Calculations on an O vacancy in amorphous In-Ga-Zn oxide (In:Ga:Zn = 4:1:1) (Fermi level at the conduction band minimum, against ½O2) with HISS (remark: a learned potential made the glass; not checked against measurements) yield a standard deviation over samples of the lowest formation energy plus long-range migration barrier (charge +2) of 0.25 eV. Calculations on interstitial H in amorphous In2O3 (in cells of 150 atoms) (Fermi level at the conduction band minimum, against ½H2) with DD-PBE0 (remark: a learned potential made the glass; the activation energy is too high, to judge by measurements on In-Ga-Zn oxides) yield a standard deviation over samples of the lowest formation energy plus long-range migration barrier (charge +1) of 0.07 eV.